Calculated properties

r2SCAN+rVV10 predicts that a top In atom (originally bonded to 6 F) carrying 3 dmae (the surface has 3 F fewer; dmae = 2-dimethylaminoethoxide) on (011̄2) InF₃ (1.17 nm² supercell) (remark: crowded by its periodic images) has a Bader net atomic charge (NAC) of In of 2.14 e, a net Bader charge of all ligands of -1.63 e, an outward atomic displacement of In of 0.10 angstrom, a length of the shortest bond between In and a surface atom of 2.08 angstrom and a number of remaining In–surface bonds of 3.